| Compound | Case | Method | Remark | Electronic energy of the sextet relative to the doublet [eV] | Relative electronic energy of the quartet state (doublet = 0) [eV] |
|---|---|---|---|---|---|
| gaseous Mo(MeCp)(CO) | name: carbonyl(methylcyclopentadienyl)molybdenum | B2GP-PLYP-D3(BJ)//ωB97X-D3(BJ) | a ground state's spin is unsure; spin-contaminated | 0.40 | 0.47 |